With RS-DDH, we obtain for Mg2WO5 in Cmcm a calculated lowest direct bandgap of 4.884 eV and a 50th-percentile optical transition energy of 9.592 eV.

Calculations on B7N4P3 in I-4m2 (+3% uniaxial strain along [100]) with HSE yield a calculated lowest direct bandgap of 1.389 eV, an E(ε) − E(0) of 11.72 meV per atom and a stress along the uniaxial loading direction (positive for tension) of 15.44 GPa.

With HSE, we obtain for PbZn3SeTe3 in Amm2 a calculated lowest direct bandgap of 1.897 eV.

With HSE12s, we obtain for Pb3Ge3S2Se4 in P-3m1 a calculated lowest direct bandgap of 0.348 eV.

With GW (G₀W₀@PBE), we obtain for MgZn3STe3 in Amm2 a calculated lowest direct bandgap of 1.366 eV.

With GGA-PBEsol, we obtain for 4H-ZnS in P63mc (-0.5% biaxial strain in the (11-20) plane) a calculated lowest direct bandgap of 2.138 eV. Experimentally, unstrained ZnS (4H, P63mc) has a band gap of 3.85 eV.

Calculations on Sc5AgS8 in F-43m (-1% biaxial strain in the (111) plane) with GGA-PBEsol yield a calculated lowest direct bandgap of 1.245 eV.

Calculations on Cd3Hg2Se4Te in Imm2 with r2SCAN+D3(BJ)-ATM+SOC (remark: doubtful: the gap is so narrow that the bands may be crossed or inverted) yield a calculated lowest direct bandgap of 0.114 eV.

With HSE, we obtain for CdSc2O4 in Fd-3m (at 4 GPa) a calculated lowest direct bandgap of 4.589 eV, a Voigt–Reuss–Hill shear modulus of 61.46 GPa, a modulus of elasticity (Hill average) of 164.8 GPa, a stiffness matrix element C11 of 225.0 GPa, a stiffness matrix element C12 of 146.4 GPa and a stiffness matrix element C44 of 82.92 GPa.

With vdW-DF3-opt2, we obtain for double perovskite Sr2AlTaO6 in Fm-3m (+1.5% biaxial strain in the (110) plane) a calculated lowest direct bandgap of 3.502 eV.

With r²SCAN, we obtain for C9H7N3 in P-1 a calculated lowest direct bandgap of 2.320 eV.

With LDA, we obtain for PtSCl2 in P-1 (-2.4% biaxial strain in the (100) plane) a calculated lowest direct bandgap of 1.738 eV.

With HSE, we obtain for SrZn5Se6 in C2/m a calculated lowest direct bandgap of 2.052 eV.

Calculations on GeSe2 in I-42d (at 6 GPa) with HSE yield a calculated lowest direct bandgap of 2.246 eV and a hole eff. mass (directional harmonic avg.) of 0.328 m_0. In experiments on GeSe2 (P21/c) at ambient pressure, the band gap is 2.5 eV (crystalline).

With LDA, we obtain for BI3 in P63/m (at 4 GPa) a calculated lowest direct bandgap of 1.873 eV.

With r²SCAN, we obtain for AgBaCoH6 in F-43m a calculated lowest direct bandgap of 2.568 eV.

With vdW-DF3-opt2, we obtain for C6H2F4 in P21/c (at 8 GPa) a calculated lowest direct bandgap of 3.971 eV.

With GW (G₀W₀@HSE06), we obtain for chalcopyrite ZnSiAs2 in I-42d (-1.2% biaxial strain in the (110) plane) a calculated lowest direct bandgap of 1.757 eV. As measured, unstrained ZnSiAs2 (chalcopyrite, I-42d) has a smallest direct gap of 2.13 eV (298 K).

Calculations on RbNaZnO2 in C2/c with GGA-PBEsol yield a calculated lowest direct bandgap of 1.829 eV.

With HSE, we obtain for HgZn3S2Se2 in R3m (+2% biaxial strain in the (0001) plane) a calculated lowest direct bandgap of 1.193 eV, an E(ε) − E(0) of 6.100 meV per atom and a mean in-plane stress (negative in compression) of 2.215 GPa.

With LAK, we obtain for ordered Zr0.75Ti0.25S2 in P-43m a calculated lowest direct bandgap of 1.055 eV.

With HSEsol, we obtain for C18H12N2S2 in P-1 a calculated lowest direct bandgap of 1.267 eV.

With r²SCAN, we obtain for AgAlSiTe4 in I-4 (+2.4% uniaxial strain along [001], other dimensions held) a calculated lowest direct bandgap of 1.887 eV.

Calculations on CaZn5Se2Te4 in P3m1 with r²SCAN yield a calculated lowest direct bandgap of 1.180 eV.